Computed values

Crystal; Space group; System; Functional; Energy of a vacancy of Se in a face [eV]
BaSc2Hf4Se12; P-31m; element: Se; r2SCAN+rVV10; 4.16
InGaHf2Se6; P3m1; element: Se; r2SCAN+rVV10; 1.23
Lu8Hf3Se18; Cm; -; r2SCAN+D4; 3.40
Sc2Se3; R-3m; element: Se; r2SCAN+D4; 4.04
1T-HfSe2; -; element: Se; r2SCAN+rVV10; 4.07
BaY2Hf4Se12; P-31m; element: Se; r2SCAN+rVV10; 4.18